Simulation summary

The (041) surface of La3Cu2Si3 in Cmcm was studied in r2SCAN, where its work function Φ equals 3.05 eV.